ZrWAlC (P-3m1, No. 164) | HSE | calculated band-gap energy: 0.00 eV